{"formula": "LaAgO", "sg": "P4/nmm", "xc": "MS1", "average volume per atom [Å³ per atom]": 21}
{"formula": "Ta2Ru", "sg": "I4/mmm", "xc": "MS2", "remark": "doubtful: it includes the strain energy of another functional's geometry", "heat of formation [eV per atom]": -0.3}
{"formula": "FrCsAgAlCl6", "sg": "F-43m", "xc": "PBEsol", "heat of formation [eV per atom]": -1.6}
{"formula": "NaCd2GaSe3S", "sg": "Cm", "xc": "r2SCAN", "orientationally averaged effective hole mass (harmonic average) [mₑ]": 0.415, "highest Gamma-point phonon wavenumber of the calculated cell [1/cm]": 334.6, "excess enthalpy over a mechanical mixture of I-42m NaCd2GaS4 and I-42m NaCd2GaSe4 [meV per atom]": 1.890}
{"formula": "ZrSSe", "sg": "P3m1", "xc": "LDA", "theoretical band gap [eV]": 0.2, "expt.": "ZrSSe (P-3m1): band gap 1.46 eV (single crystal, n-type, approximate)"}
{"formula": "Ba4SbP", "sg": "P4/mmm", "xc": "HSE06", "lowest zone-centre optic mode frequency (negative when imaginary) [1/cm]": 39.77}
{"formula": "HgCdZn2Se4", "sg": "Pmm2", "xc": "r2SCAN", "remark": "without LO-TO splitting", "highest-frequency Γ mode without LO–TO splitting [1/cm]": 216}
{"formula": "Ni2CuIn3", "sg": "Cmmm", "xc": "PBEsol", "remark": "without LO-TO splitting", "highest-frequency Γ mode without LO–TO splitting [1/cm]": 247}
{"formula": "Hf2Zr2O", "sg": "P4/mmm", "xc": "r2SCAN", "product of resistivity and electron mean free path along the c direction [10⁻¹⁶ Ω m²]": 11.07}
{"formula": "MgPtPd2", "sg": "P4/mmm", "case": "(001) biaxial strain, ε = +1%", "xc": "vdW-DF-cx", "remark": "without LO-TO splitting", "highest-frequency Γ mode without LO–TO splitting [1/cm]": 281}
{"formula": "HfSiP2", "sg": "Pm", "xc": "r2SCAN", "theoretical band gap [eV]": 0.0}
{"formula": "Zr4V4SnGe3", "sg": "I4mm", "xc": "HSE12s", "average volume per atom [Å³ per atom]": 17}
{"formula": "ZrNbGe2Sb2", "sg": "P4mm", "xc": "HSE12", "density of electronic states g(E) within roughly 0.2 eV on either side of the Fermi level [states/eV per atom]": 0.216}
{"formula": "CsCaP", "sg": "P4/nmm", "case": "(001) in-plane biaxial strain of +1%, no out-of-plane cell relaxation", "xc": "r2SCAN+D4", "E_strain [meV per atom]": 1.280, "average in-plane stress (tensile positive) [GPa]": 0.581}
{"formula": "Ba2ScNaO4", "sg": "P4/mmm", "xc": "SCAN+rVV10", "average volume per atom [Å³ per atom]": 18}
{"formula": "SrAgSi3", "sg": "I4mm", "case": "(110) biaxial strain, ε = +1.2%", "xc": "HSE06", "average volume per atom [Å³ per atom]": 20}